- FrNa2SbS4 (space group I-42m): r²SCAN+rVV10 ΔE$_f$ -1.04 eV atom⁻¹